DFT results

We ran hybrid DFT (HSE06) on a Li-for-Al substitution next to a N vacancy defect (Li_{Al}–Vac_{N}) in wurtzite aluminium nitride (charge 0, spin 1/2, about Cs symmetry, nucleus: N with 4 Al at 1.85 to 1.91 Å, 1.85 Å from the atom with the most spin, mean of 2 alike, the lower in isotropic coupling's size of 2 such) and found that its isotropic ¹⁴N hfcc is 5.54 MHz, its axial part b of the ¹⁴N hyperfine interaction (A∥ = a_iso + 2b) is 1.49 MHz, its ¹⁴N nuclear quadrupole coupling constant is 0.47 MHz, its EFG asymmetry (Vxx − Vyy)/Vzz is 0.20, its net spin within the atom's Voronoi cell is 0.027 electrons and its s contribution to the site's PAW-sphere spin magnetisation is 0.002 electrons.
We ran DD-PBE0 on HSE06 geometries on a N-for-O substitution next to a Ti-for-Zr substitution (N_{O}–Ti_{Zr}) in monoclinic zirconium(IV) oxide in P21/c, #14 (charge +2, spin 1/2, on the O site with 3 Zr at a mean 2.09 Å, about C1 symmetry, nucleus: N with 1 O at 1.36 Å, 1 Ti at 2.02 Å and 1 Zr at 2.37 Å, part of the defect and with the most spin) and found that its isotropic ¹⁴N hfcc is 30.7 MHz, its axial part b of the ¹⁴N hyperfine interaction (A∥ = a_iso + 2b) is 39.8 MHz, its ¹⁴N nuclear quadrupole coupling constant is -5.67 MHz and its net spin within the atom's Voronoi cell is 0.777 electrons.
When C on B's site next to C on N's site in BN in F-43m (charge +1, spin 1/2, about Cs symmetry, nucleus: N with 4 B at 1.55 to 1.59 Å, 2.52 Å from the atom with the most spin, mean of 2 alike) is calculated with DD-PBE0 on HSE06 geometries, the isotropic ¹⁴N hfcc is 5.19 MHz, the axial part b of the ¹⁴N hyperfine interaction (A∥ = a_iso + 2b) is 3.59 MHz, the ¹⁴N nuclear quadrupole coupling constant is 0.44 MHz and the net spin within the atom's Voronoi cell is 0.056 electrons.
We ran r²SCAN on HSE06 geometries on a Mg-for-Ga substitution next to a Zn-for-Ga substitution (Mg_{Ga}–Zn_{Ga}) in α-gallium mononitride (charge 0, spin 1, about Cs symmetry, nucleus: N with 3 Ga at 1.92 to 1.94 Å and 1 Zn at 2.01 Å, 3.22 Å from the atom with the most spin, mean of 2 alike) (remark: probably depends on the cell's size; in a test radical the isotropic part was over 25% off the all-electron value) and found that its isotropic ¹⁴N hfcc is 4.81 MHz and its axial part b of the ¹⁴N hyperfine interaction (A∥ = a_iso + 2b) is 2.83 MHz.
We ran r²SCAN on HSE06 geometries on an Al-for-Hf substitution next to a N-for-O substitution (Al_{Hf}–N_{O}) in hafnium(IV) oxide (HfO2) in Pca21, #29 (charge +3, spin 1/2, on the O site with 3 Hf at a mean 2.10 Å, about C1 symmetry, nucleus: N with 2 O at 1.32 to 1.35 Å and 1 Al at 1.95 Å, part of the defect and with the most spin) (remark: the electron may be partly the host's own; in a test radical the isotropic part was over 25% off the all-electron value) and found that its isotropic ¹⁴N hfcc is 55.2 MHz and its axial part b of the ¹⁴N hyperfine interaction (A∥ = a_iso + 2b) is 35.3 MHz.
We ran PBEsol on HSE06 geometries on a Hg-for-Si substitution (Hg_{Si}) in β-trisilicon tetranitride (charge -1, spin 1/2, about Cs symmetry, nucleus: N with 2 Si at 1.68 to 1.69 Å and 1 Hg at 2.16 Å, with the most spin) and found that its isotropic ¹⁴N hfcc is 20.1 MHz, its axial part b of the ¹⁴N hyperfine interaction (A∥ = a_iso + 2b) is 17.6 MHz, its ¹⁴N nuclear quadrupole coupling constant is 3.73 MHz and its net spin within the atom's Voronoi cell is 0.346 electrons.
When a N-for-O substitution next to an Al vacancy defect (N_{O}–Vac_{Al}) in theta-aluminum(III) oxide (charge +3, spin 1/2, on the Al site with 4 O at a mean 1.77 Å and the O site with 3 Al at a mean 1.83 Å, about Cs symmetry, nucleus: N with 3 O at 1.32 to 1.34 Å, part of the defect and with the most spin) is calculated with DD-PBE0 on HSE06 geometries, the isotropic ¹⁴N hfcc is 128 MHz, the axial part b of the ¹⁴N hyperfine interaction (A∥ = a_iso + 2b) is 33.3 MHz, the ¹⁴N nuclear quadrupole coupling constant is -5.36 MHz and the net spin within the atom's Voronoi cell is 0.517 electrons.